First-principles data

Formula & System & Method & Remark & Energy to remove a neutral O atom to infinity without relaxation [eV] \\
\hline
monoclinic-phase HfO₂(-111) without adsorbates & recoil ejection of O from the surface, kick along the outward normal to the O atom, which has 2 O-Hf bonds to the surface and is outermost, 1.31 nm² cell at 0 K & r²SCAN & not checked against measurements & 9.85 \\